Calculated properties

Calculations on BaAs2 (Pc) with HSE06+SOC yield a undoped Seebeck coefficient (best conducting, 600 K) of -276 μV/K, a undoped Seebeck coefficient (best conducting, 900 K) of -200 μV/K, a undoped Seebeck coefficient (second, 600 K) of -248 μV/K, a undoped Seebeck coefficient (second, 900 K) of -224 μV/K, a undoped Seebeck coefficient (third, 600 K) of -364 μV/K and a undoped Seebeck coefficient (third, 900 K) of -156 μV/K.

With HSE06, we obtain for zinc(II) oxide (ZnO) (P6₃mc) an electronic permittivity of 3.78, a refractive index of 1.94, a birefringence of 0.004, a reflectance below the gap of 0.103 and an electronic polarisability of 2.71 Å³ per formula unit. As measured, ZnO (wurtzite, P63mc) has an electronic permittivity of 3.75. As measured, ZnO (zincite, P63mc) has a refractive index of 2.013 (at 589 nm) and a size of the birefringence of 0.016 (at 589 nm, natural crystal, 99.63% ZnO).